DFT results

Ni2Si in Pnma, F migration by the interstitial mechanism | PBEsol on rescaled r²SCAN geometries (remark: not checked against measurements) | migration barrier for diffusion in three dimensions (without zero-point energy): 0.65 eV | migration barrier for diffusion in three dimensions (with zero-point energy from r2SCAN): 0.63 eV
the aqueous oxidation of the Si-Si bond of SiH3-SiH3 (a cluster model of silicon) by H2SO5, 3 further explicit waters, etchant at 1 mol/L, its parts already together, one-step oxidation | PBE0-D3(BJ)/SMD//B3LYP-D4 (remark: this method missed its lab check) | Gibbs energy of the reactant complex relative to the separated reactants (25 °C): 27.8 kJ/mol | Gibbs energy of the transition state relative to the separated reactants (2 Si-O bonds form, Si-Si breaks, O-O breaks and 2 H transfers, 25 °C): 114.8 kJ/mol | Gibbs energy of the product complex relative to the separated reactants (25 °C): -458.1 kJ/mol
wurtzite GaN in P63mc, No. 186, Si–vacancy defect pair (SiGa–VGa), charge -2, atom: N with 3 Ga at 1.84 to 1.85 Å, 2.1 Å from the defect | r²SCAN ΔSCF (remark: such values missed their lab check) | core-level N 1s binding-energy shift (relative to the perfect crystal): -2.19 eV | initial-state part of the N 1s shift (relative to the perfect crystal): -2.25 eV | final-state (screening) part of the N 1s shift (relative to the perfect crystal): 0.06 eV
Sc-doped tetragonal (P42/nmc) Hf0.5Zr0.5O2 with Sc on 6.25% of cation sites and compensating vacancies on 1.56% of O sites, in-plane lattice fixed to the polar phase's (001) plane at -3% biaxial strain, most stable orientation of this phase, one Hf15Zr15Sc2O63 special quasirandom structure | r²SCAN+rVV10 (remark: not checked against measurements) | mean optical permittivity: 4.91
MgSiO3 in non-crystalline form, reaction Mg-O + HF → Mg-F + H-O of one molecule with one Mg-O bond, at one 2.02 Å bond picked for a low product, with the attacked Mg bonded to 5 O, and the leaving O to 1 Si and 2 Mg at angles of 91° and 137° to the bond | r²SCAN+rVV10 (remark: this method missed its lab check on reaction energies; a learned potential made the glass; other bonds change too; the search is unsure in glasses with a metal; counted from a lower form of the glass) | free energy of reaction (each gas at 1 bar, 25 °C): -1.26 eV | free energy of reaction (each gas at 1 bar, 400 °C): -0.69 eV | free energy of reaction (each gas at 1 bar, 900 °C): 0.05 eV
hafnon (HfSiO4), substitutional La on the Hf site (LaHf), lowest-energy configuration for each charge state | hybrid DFT (HSE06) (remark: the supercell may bias an open shell's anisotropy; not checked against measurements) | transition level above the valence band top at a hydrostatic volume change of -1.5% (+1/0): 0.305 eV | transition level above the valence band top at a hydrostatic volume change of +1.5% (+1/0): 0.333 eV | transition level above the valence band top at -2% biaxial strain in the (001) plane (+1/0): 0.391 eV | transition level above the valence band top at +2% biaxial strain in the (001) plane (+1/0): 0.249 eV | transition level above the valence band top at -1% strain under uniaxial stress along [100] in the most favourable orientation (+1/0): 0.323 eV | transition level above the valence band top at +1% strain under uniaxial stress along [100] in the most favourable orientation (+1/0): 0.293 eV
asymmetric 73° grain boundary (1 0 -1)/(2 -1 -9) in D023 Al3Zr | DFT (PBEsol) (remark: not checked against measurements) | grain boundary energy: 1.19 J/m²
β-Si3N4(0001) with 6.0 NH2 and 6.0 NH per nm², N atom (in C10H24MoN3; bonded to 2 C and Mo) of the adsorbed product of the step N-H* + Mo(NtBu)2(NMe2)2 → N-Mo(NtBu)2(NMe2)* + HNMe2, coverage 0.67 per nm² | HSE06 ΔSCF on r²SCAN+rVV10 geometries (remark: not checked against measurements; the product may have lower forms) | core-level N 1s binding-energy shift (relative to N bonded to 2 C and Mo in gaseous Mo(NtBu)2(NMe2)2): -0.77 eV
slab of Al0.25Ga0.75N with SiO2-covered polar faces, N atom (bonded to 4 Ga at 1.94 to 1.95 Å; 5.8 Å into the Al0.25Ga0.75N from the interface at the N face (000-1) of Al0.25Ga0.75N) in a stack | hybrid DFT (HSE06) (remark: one small model of the interface) | intrinsic-atomic-orbital (IAO) charge of N (ground state): -0.86 e
am-Ga2O3, Ga atom (bonded to 5 O; 3.32 Å from the defect) at an O vacancy holding one H (charge -1; as H on metal; the missing O was bonded to 3 Ga; nearest metals Ga at 1.1 Å, Ga at 1.6 Å, Ga at 2.5 Å, Ga at 3.1 Å and Ga at 3.4 Å) | DFT (r2SCAN) (remark: such values missed their lab check; a learned potential made the glass; metals trap two of the electrons, and in HSE06 such forms are almost never as stable as charge +1) | quadrupole coupling C_Q of ⁷¹Ga: -14.8 MHz | field-gradient asymmetry η: 0.52
the gas-phase dissociative ionization e⁻ + GeMe2I → GeMeI⁺ + CH3 + 2 e⁻ | CCSD(T)//ωB97X-D3(BJ) (remark: not checked against measurements) | thermochemical threshold energy at 0 K: 10.21 eV
F_O defect in a-In-Ga-O (In/Ga = 2/1), O site originally coordinated by Ga (1.90 Å) and two In (2.03 and 2.18 Å) | DFT (r2SCAN) (remark: a learned potential made the glass; not checked against measurements; one site in one model) | reaction energy of filling the O vacancy (negative if favourable) (from ½F2, charge 0 when empty and +1 when filled, Fermi level at the conduction band minimum): -4.87 eV | reaction energy of filling the O vacancy (negative if favourable) (from ½F2, charge +2 when empty and +1 when filled, Fermi level at the conduction band minimum): -4.20 eV
hydrogen-terminated Si(001)-2×1 surface, reaction SiCl4(g) + H* → SiCl3* + HCl(g) (exchange with a surface group; the two bonds swap partners) at a surface Ge atom next to Si, surface cell area 2.36 nm² | rev-vdW-DF2//r²SCAN+rVV10 (remark: not checked against measurements) | adsorption energy before reaction (negative if bound): -0.29 eV | reaction energy (from the separated reactants to the separated products): 0.20 eV
single Sn adatom on a freestanding 1T-SnS2 monolayer | dielectric-dependent range-separated hybrid r²SCAN (remark: depends on the cell's size; such values missed their lab check) | transition level above valence band (+1/0): 2.23 eV | transition level below conduction band (+1/0): 1.35 eV | transition level relative to the vacuum level (+1/0): -5.79 eV
non-crystalline SiO2 with 4.1 surface OH groups per square nanometer, tetrakis(dimethylamido)hafnium adsorbed on a full inhibitor layer of dichlorodimethylsilane (bound by SiMe2Cl2 + H* → SiC2H6Cl* + HCl; 2.8 per nm²), less one molecule per cell,, 1.45 nm² surface unit cell | transition-state theory on optB88-vdW//r²SCAN+rVV10 (remark: not checked against measurements; one patch of a glass that a learned potential made; the slab has a lower form; with estimated vibrations) | Arrhenius activation energy of molecular desorption (250 °C): 0.98 eV | log10 of the rate constant of molecular desorption in s⁻¹ (150 °C): 7.4 | log10 of the rate constant of molecular desorption in s⁻¹ (250 °C): 9.6 | log10 of the rate constant of molecular desorption in s⁻¹ (350 °C): 11.1
bare Si(100), with buckled dimers (p(2×2)) versus amorphous Si3N4 with 4.3 NH2 and 4.3 NH per nm², initial uptake of SiH4 with no inhibitor, precursor gas at 10 Pa | transition-state theory on optB88-vdW//r²SCAN+rVV10 (no better than guessing on published processes) (remark: r2SCAN+rVV10 missed its lab check on sticking probabilities; first steps on ideal surfaces, not a film's selectivity; one patch of a glass that a learned potential made; the limits are for a further step that takes 1 s or no time; the slab has a lower form; this approach missed its lab check on selectivity; uptake on Si3N4 may be too low) | lower limit of log10 of the uptake rate on bare Si over that on Si3N4 (600 °C): 6.6 | upper limit of log10 of the uptake rate on bare Si over that on Si3N4 (600 °C): 7.7
β-SiC, substitutional Zr on the Si site (ZrSi), charge-neutral | hybrid DFT (HSE06) (remark: from a small supercell, whose images affect the defect strongly) | on-site force constant of Zr (in any direction): 26.5 eV/Å²
wurtzite Al0.67Sc0.33N doped with 8.33% Y on the cation sites, (0001) epitaxial film, biaxial strain of -2%, alloy modelled by one Al28Sc16Y4N48 SQS, spatially uniform P reversal passing through hexagonal BN-like layers | r²SCAN+rVV10 (remark: this method missed its lab check; real films switch at far lower fields) | intrinsic coercive field from the path's steepest slope (forward): 50.7 MV/cm | intrinsic coercive field from the path's steepest slope (backward): 42.7 MV/cm
monoclinic HfO2 in P21/c, No. 14, substitutional Mn on the Hf site (MnHf), Δμi = 0 for all elements, relative to the elemental phases | r²SCAN with HSE06 band edges (remark: not checked against measurements) | formation energy with Fermi level in mid gap: 6.07 eV | most stable charge with Fermi level in mid gap: -1 e
the reaction BHN(C(CH3)(NCH3))(CH3)* → BN(C(CH3)(NCH3))(CH3)* + H* on Ni(111) | optB88-vdW//rev-vdW-DF2 (remark: not checked against measurements) | reaction energy (each species adsorbed separately): -0.38 eV
TiSi2 in Fddd, off-center O on Si's site, with a the shortest axis and c the longest | RPBE + defect scattering theory (remark: not checked against measurements) | residual resistivity in the dilute limit (averaged over directions): 30.7 μΩ cm per at.%
bare Ru(0001), reaction Ru(acac)2(CO)2 → Ru(acac)2(CO)* + CO* (Ru(acac)2(CO)2 = bis(acetylacetonato)dicarbonylruthenium) at a full inhibitor layer of aniline (bound by aniline → C6H6N* + ½ H2; 1.9 per nm²), 1.57 nm² cell, gas at 10 Pa | transition-state theory on optB88-vdW//r²SCAN+rVV10 (remark: not checked against measurements; with estimated vibrations) | Arrhenius activation energy of the reaction from the adsorbed state (250 °C): 0.23 eV | log10 of the rate constant of the reaction from the adsorbed state in s⁻¹ (250 °C): 10.9 | log10 of the reverse rate constant in s⁻¹ (250 °C): 10.0 | log10 of the forward rate per site in s⁻¹, ignoring the reverse reaction (250 °C): 4.1
cubic BAs, substitutional In on the B site (InB), charge-neutral | r²SCAN + T-matrix and Boltzmann transport (remark: this method missed its lab check) | lattice thermal conductivity at 300 K (1e17 defects/cm³): 1420 W/(m K) | lattice thermal conductivity at 300 K (1e18 defects/cm³): 1180 W/(m K) | lattice thermal conductivity at 300 K (1e19 defects/cm³): 518 W/(m K) | lattice thermal conductivity at 300 K (1e20 defects/cm³): 132 W/(m K) | lattice thermal conductivity at 300 K (1e21 defects/cm³): 40.6 W/(m K)
bulk LaF3 in P-3c1, etch reaction LaF3(s) + Hhfac(g) → LaF2(hfac)(g) + HF(g) | r²SCAN+rVV10 | overall reaction energy per atom removed: 4.06 eV
amorphous In-Zn oxide (In:Zn = 1:1), O atom (neighbours Zn at 1.92 Å (which has 4 O), In at 2.18 Å (6 O), In at 2.23 Å (5 O), In at 2.38 Å (3 O); 3.76 Å from the defect) at an O vacancy (charge 0; the missing O was bonded to 2 In and 1 Zn; nearest metals In at 1.7 Å, Zn at 2.0 Å, In at 2.2 Å, In at 3.1 Å and Zn at 3.8 Å) | LAK on r²SCAN geometries (remark: such values missed their lab check; a learned potential made the glass) | quadrupole coupling C_Q of ¹⁷O: -1.36 MHz | field-gradient asymmetry η: 0.21
O(2×1)/Mo(110) with threefold-hollow adsorption at θ_O = 0.5, C atom (bonded to H, 2 C and Zr; one of 5 alike) of intact adsorbed ZrCp(NMe2)3, surface concentration Γ = 0.89 nm⁻² | r²SCAN ΔSCF on r²SCAN+rVV10 geometries (remark: not checked against measurements; at best metastable, as a reacted form is lower) | initial-state part of the C 1s shift (relative to C bonded to H, 2 C and Zr in gaseous ZrCp(NMe2)3, after adding the adsorbate-free surface's work function): 1.64 eV
hydroxylated monoclinic ZrO2(-111), with 4.5 bridging OH per nm², MoCl5 adsorbed on a full inhibitor layer of (dimethylamino)trimethylsilane (bound by SiMe3(NMe2) + H* → SiC3H9* + C2H7N; 3.0 per nm²), 1.33 nm² cell | r²SCAN+rVV10 (remark: not checked against measurements) | molecular adsorption energy (negative if bound): -0.42 eV
2L-ZrSe2 (antiparallel, AbC AcB → AbC BaC sliding), ε_biaxial = +4%, registry given bottom first, anions in caps | DFT-LDA (remark: not checked against measurements) | lattice constant (fixed at the lone layer's with this strain): 3.858 Å | change in the electrostatic potential step (vacuum above minus below): -126.6 mV | switchable 2D polarization (half the magnitude of the change in the vertical dipole per area): 0.561 pC/m | sliding barrier: 12.95 meV per unit cell | sliding barrier per area: 1.005 meV/Å² | peak interlayer shear stress: 229 MPa
first transition state (TS1) in the aqueous reaction of F⁻ with Ge(SiH3)(OH)2-SiH3 (SiGe model cluster, Ge-Si scission), no further explicit waters, etchant at 1 mol/L, associative path; at this point: Ge-F forms | B3LYP-D4/C-PCM | Ge-Si distance (bond to the leaving group): 2.406 Å | magnitude of the imaginary frequency: 56 cm-1 | Ge-F distance (forming bond): 2.876 Å | angle between the forming bond and the bond to the leaving group: 78 degrees
amorphous indium gallium zinc oxide with an atomic ratio of In:Ga:Zn = 1:3:2, Zn atom (bonded to 4 O at 1.93 to 2.04 Å), undefected host, quenched structure no. 1 | r²SCAN with semicore states (remark: such values missed their lab check; a learned potential made the glass) | quadrupole coupling C_Q of ⁶⁷Zn: 33.6 MHz
amorphous indium gallium zinc oxide with an atomic ratio of In:Ga:Zn = 1:3:6, O atom (neighbours Ga at 1.84 Å (which has 4 O), Ga at 1.90 Å (4 O), Zn at 2.12 Å (4 O)), no defects, quench #2, broadening = 1 eV, energy calibrated to expt. ZnO peak | r²SCAN with half a core hole (remark: not checked against measurements; a learned potential made the glass) | peak cross-section of the O K-edge absorption (1st of 2 peaks): 1.42 Mb | peak cross-section of the O K-edge absorption (2nd of 2 peaks): 0.58 Mb
cubic Mo3Al in Pm-3n, No. 223, Mo self-interstitial (Mo_{i}) | LAK + defect scattering theory (remark: not checked against measurements) | residual resistivity in the dilute limit: 70.2 μΩ cm per at.%